DFT results

Q: What does PET-OMat-S (machine-learned potential) give for a neutral V(Hf) center (site 2 of 2) in rhombohedral Hf4MoC5 [R-3m] (pure-element reservoirs, 30-atom supercell)?
A: The E_form is 8.71 eV.

Q: What does r2SCAN meta-GGA give for a neutral As vacancy (site 3 of 3) in Ga3Al4As7 [R3] (28-atom cell, from the pure elements)?
A: The E_form is 4.74 eV.

Q: What does PET-OMat-S+D3(BJ) (machine-learned potential) give for a neutral V(Ga) center (site 3 of 3) in tetragonal Ga2AlN3 [P-4m2] (pure-element reservoirs, 48-atom supercell)?
A: The E_form is 7.33 eV.

Task: estimate the GGA-PBEsol result for a neutral Ag(Ni) center (4-fold site) in tetragonal AgNi5Te8 [I-4m2] (pure-element reservoirs, 28-atom supercell).
Answer: E_form 0.33 eV

Q: What does OFR2 give for a neutral V(Ge) center (next to 4 Sn) in orthorhombic Si5Ge2Sn3 [Imm2] (pure-element reservoirs, 30-atom supercell) (remark: doubtful: it includes the strain energy of another functional's geometry)?
A: The E_form is 1.51 eV.

Task: estimate the vdW-DF-C09 result for a neutral C(i) center in tetragonal ZrPd2 [I4/mmm] (Zr-rich limit, 27-atom supercell) (remark: doubtful: it includes the strain energy of another functional's geometry).
Answer: E_form 1.00 eV

Task: estimate the rev-vdW-DF2 result for a neutral V(O) center (1-fold site) in trigonal CoRe2O8 [P-3] (pure-element reservoirs, 33-atom supercell).
Answer: E_form 3.71 eV

Q: What does r2SCAN meta-GGA give for a neutral In vacancy in CuHg2InSe4 [Cm] (32-atom cell, from the pure elements)?
A: The E_form is 2.87 eV.

Task: estimate the r2SCAN+rVV10 result for a neutral V(Br) center in a sheet of LuH2Br (pure-element reservoirs, 32-atom supercell).
Answer: E_form 4.05 eV

Q: What does GGA-PBEsol give for a neutral Sc(Li) center in cubic LiScPdSn [F-43m] (pure-element reservoirs, 32-atom supercell) (remark: doubtful)?
A: The E_form is 1.46 eV.

Q: What does HSE06 hybrid DFT give for a neutral Mn vacancy in V3Mn [Pm-3n] (32-atom cell, V-rich) (remark: doubtful: it includes the strain energy of another functional's geometry)?
A: The E_form is 2.36 eV.

Q: What does PET-OMAD-S (machine-learned potential) give for a neutral Ti(Nb) center in tetragonal TiNbMoGa [P4mm] (pure-element reservoirs, 32-atom supercell)?
A: The E_form is -0.36 eV.

Task: estimate the r2SCAN meta-GGA result for a neutral W(Pt) center (site 2 of 5) in tetragonal WRhPt14 [P4/mmm] (pure-element reservoirs, 32-atom supercell).
Answer: E_form -0.06 eV

Q: What does MACE-MPA-0 (machine-learned potential) give for a neutral Cu(Sn) center (3-fold site) in trigonal ZrCuSn [P31m] (pure-element reservoirs, 27-atom supercell)?
A: The E_form is 0.77 eV.

Task: estimate the LAK result for a neutral V(Se) center in cubic ruthenium diselenide (Se-rich limit, 24-atom supercell) (remark: doubtful: it includes the strain energy of another functional's geometry).
Answer: E_form 2.79 eV

Task: estimate the LAK result for a neutral Mn vacancy (site 2 of 2) in MgMn2P2O8F2 [P1] (30-atom cell, from the pure elements) (remark: doubtful: it includes the strain energy of another functional's geometry).
Answer: E_form 8.58 eV